DFT results

crystal & space group & system & functional & remark & result \\
\hline
clean Si(001)-2×1, strained by −3.0% in its plane, with its top layer of As & - & reaction 2 As (top layer) → As2(g) + a dimer vacancy (desorption of a group V dimer) at the two atoms of one dimer (bare As and bare As), 2.22 nm² cell & r2SCAN+rVV10 & for the first to leave a perfect terrace & change in zero-point energy on reaction to the separated products -0.09 eV \\
wurtzite ZnO with Be on 33.3% of the cation sites & - & stress-free, one quasi-random Zn32Be16O48 cell & HSE06 hybrid DFT & not checked against measurements & longitudinal acoustic velocity along c (open circuit) 7.09 km s⁻¹ \\
amorphous InGaZnO4 quenched at 270 K/ps & - & Zn atom (bonded to 4 O; 3.84 Å from the defect) at interstitial H (charge -1; as a hydroxyl; nearest metals Ga at 2.5 Å, In at 2.7 Å, Zn at 3.0 Å, In at 3.4 Å and In at 3.5 Å) & r2SCAN meta-GGA & such values missed their lab check; a learned potential made the glass; it may ionize in a larger cell; metals trap two of the electrons, and in HSE06 such forms are almost never as stable as charge +1 & ⁶⁷Zn quadrupolar coupling constant C_Q -22.1 MHz; electric-field-gradient (EFG) asymmetry η 0.87 \\
Ir(111), with a quarter layer of O in fcc hollows (2×2) & - & surface Ir atom (bonded to 9 Ir, and to O of the adsorbate; 1.2 Å below the adsorbate-free surface's top heavy atom; one of 2 alike) beside reacted O3 (split into O2 (on Ir) and O (on Ir)), coverage 0.98 per nm² & PBEsol ΔSCF on r2SCAN+rVV10 geometries & other products may be lower & Ir 4f7/2 XPS peak position on a Fermi-referenced binding-energy scale calibrated with one measured line 60.50 eV; Ir 4f7/2 binding energy shift relative to the substrate peak -0.31 eV \\
gas-phase dissociation MeNHNH2 → CH3NNH2 + H & - & parent molecule: methylhydrazine & B2GP-PLYP-D3(BJ)//ωB97X-D3(BJ) & not checked against measurements & bond dissociation energy at 0 K 3.22 eV \\
LuNi2Si2 & I4/mmm, #139 & structure optimized with r2SCAN & r2SCAN + Boltzmann transport with a constant mean free path & this method missed its lab check; the bands' parts of the mean Hall coefficient nearly cancel, so unequal scattering could change even its sign & ordinary Hall coefficient R_0 at 295 K in a weak field parallel to a (negative for electron-like carriers) 0.534 ×10⁻¹⁰ m³/C; R_H (ordinary, B → 0, B ∥ c, T = 295 K, negative if electron-like) -0.674 ×10⁻¹⁰ m³/C; directionally averaged low-field Hall coefficient R_0 at T = 295 K 0.131 ×10⁻¹⁰ m³/C \\
the gas-phase ligand exchange Pt(CH3)3Cp + SiH2Cl2 → Pt(CH3)2CpCl + SiH2ClCH3 & - & - & transition-state theory with Eckart tunneling on PW6B95-D3(BJ)//ωB97X-D3(BJ) & not checked against measurements; part of the path wasn't followed, so the barrier may be higher & log10 of the high-pressure-limit rate constant (cm³ molecule⁻¹ s⁻¹) at 100 °C -39.1; log10 of the high-pressure-limit rate constant (cm³ molecule⁻¹ s⁻¹) at 200 °C -34.2; log10 of the high-pressure-limit rate constant (cm³ molecule⁻¹ s⁻¹) at 300 °C -31.0; log10 of the high-pressure-limit rate constant (cm³ molecule⁻¹ s⁻¹) at 400 °C -28.7 \\
ZnS & F-43m, #216 & anti-phase boundary on the (110) plane, after lateral rigid-body translation from the ideal structure, 2% in-plane biaxial tensile strain & r2SCAN meta-GGA & - & normal displacement across the fault (positive for expansion) 0.146 Å \\
zinc-blende ZnSe & F-43m & interstitial B & r2SCAN with HSE06 band edges & a lower state may be missing; an unsure finite-size correction; the host's gap may be too narrow & (+/3+) level relative to the valence band maximum 0.82 eV; (+/3+) level's depth below the conduction band minimum 1.60 eV \\
aqueous hydrolysis of the silicon model compound Si(SiH3)F2-SiH3 at the Si-Si bond & - & associative reaction in pure water with 3 more waters included explicitly, alternative to the lowest route found & LC-ωPBE-D3(BJ)/SMD//B3LYP-D4 & this method missed its lab check & Δ‡G at 25 °C (greatest increase from the reactants or any preceding local minimum) 96.9 kJ/mol \\
SiI_ads → I_ads + Si_ads step on the Si-terminated CoSi2(111) surface & - & - & RPBE//rev-vdW-DF2 & not checked against measurements & reaction energy at infinite separation of the adsorbed species 0.13 eV \\
a free-standing (011) film of 7 cation layers cut from monoclinic (P21/c) HfO2 & - & bare & r2SCAN+rVV10 & not checked against measurements & effective co-ordination number of cation layer 1, counting inwards from the face whose vacuum level is higher 4.6; effective co-ordination number of cation layer 2, counting inwards from the face whose vacuum level is higher 6.2; effective co-ordination number of cation layer 3, counting inwards from the face whose vacuum level is higher 6.8; effective co-ordination number of cation layer 4, counting inwards from the face whose vacuum level is higher 6.7; effective co-ordination number of cation layer 5, counting inwards from the face whose vacuum level is higher 6.8; effective co-ordination number of cation layer 6, counting inwards from the face whose vacuum level is higher 6.4 \\
TiB2 & P6/mmm & neutral Ti vacancy & RPBE on r2SCAN geometries & not checked against measurements; may not be converged with the cell's size & formation energy relative to bulk Ti 4.92 eV \\
rutile (TiO2) & - & Au interstitial (Au_i) & HSE06 hybrid DFT & a lower state may be missing; spin-orbit coupling matters here, and is left out; less sure for a partly filled d or f shell; an unsure finite-size correction; the host's gap is unsure; this method missed its lab check & (3+/5+) level relative to the valence band maximum 1.34 eV; (3+/5+) level's depth below the conduction band minimum 2.07 eV \\
Si0.5Ge0.5(100)-(2×1), with one H on each dimer atom & - & C atom (in C2H5Zn; bonded to 3 H and C) of reacted ZnEt2 (split into C2H5Zn (on Ge) and C2H5 (on Si)), coverage 0.82 per nm² & PBEsol ΔSCF on r2SCAN+rVV10 geometries & not checked against measurements; one random arrangement of the alloy; other products may be lower & core-level C 1s binding-energy shift (relative to C bonded to 3 H and C in gaseous ZnEt2) -0.67 eV \\
gaseous BEtCl2 & - & name: dichloro(ethyl)borane & binary-encounter-Bethe (BEB) theory on Hartree-Fock orbitals with an ωB97M-V threshold & not checked against measurements & total ionisation cross section σ_ion for 100 eV electrons 12.8 Å²; total ionisation cross section σ_ion for 200 eV electrons 10.0 Å²; total ionisation cross section σ_ion for 500 eV electrons 5.79 Å²; total ionisation cross section σ_ion for 1000 eV electrons 3.49 Å² \\
metathesis reaction SiF4 + SiH3N(CH3)2 → SiF3N(CH3)2 + SiH3F in the gas phase & - & - & ωB97X-D3(BJ) & - & Δ‡S at 298 K and 1 bar (singlet PES, referenced to separated reactants) -185.4 J/(mol K); zero-point energy of the singlet transition state relative to the separated reactants 9.4 kJ/mol \\
zinc-blende GaAs & F-43m, #216 & RTA, 300 K & PBEsol (partly with r2SCAN force constants) + Boltzmann transport (3- and 4-phonon and isotope scattering) & - & mean free path below which phonons carry 10% of the heat 20 nm; mean free path below which phonons carry 50% of the heat 230 nm; mean free path below which phonons carry 90% of the heat 2100 nm \\
Zr impurity at the (10-12) symmetric tilt boundary with [1-210] tilt axis in hexagonal close-packed Ru & - & most stable site, solute coverage of 1 atom per 0.69 nm² & r2SCAN meta-GGA & - & nearest Ru neighbour distance from the Zr solute 2.63 Å; q_Bader of the Zr solute 1.62 e; V_Voronoi of the Zr solute 15.8 Å3 \\
HfO2 on Ga-terminated GaAs(001) & - & O atom (bonded to 4 Hf at 2.15 to 2.35 Å; 5.6 Å into the amorphous HfO2 from the interface) in a stack & HSE06 hybrid DFT & one small model of the interface & ground-state O partial charge from intrinsic atomic orbitals -0.78 e \\
the gas-phase dissociative electron attachment e⁻ + RuMeCl3 → RuMeCl2 + Cl⁻ & - & - & r2SCAN-D4//ωB97X-D3(BJ) & not checked against measurements; a ground state's spin is unsure & minimum energy thermochemically required for the reaction at 0 K -0.80 eV \\
gas-phase reaction WO2Cl2 + H2O → WO2Cl(OH) + HCl & - & - & CCSD(T)//PBE0-D3(BJ) & not checked against measurements; the barrier from the reactants' complex may be much higher & one-step enthalpic barrier at 298 K, measured from the isolated reactants 43.4 kJ/mol \\
Chevrel LiMo6Se8 & - & structure optimized with r2SCAN & HSE06 hybrid DFT & - & ballistic conductance per unit area across the (0001) plane 0.147 ×10¹⁵ S/m²; ballistic conductance per unit area across the (10-10) plane 0.176 ×10¹⁵ S/m²; ballistic conductance per unit area across the (11-20) plane 0.171 ×10¹⁵ S/m²; ballistic conductance per unit area across the (10-11) plane 0.154 ×10¹⁵ S/m² \\
gas-phase reaction Al(CH3)F2 → AlF2 + CH3 & - & - & RPBE//PBE0-D3(BJ) & not checked against measurements & ΔH_r(T = 298 K) 316.8 kJ/mol \\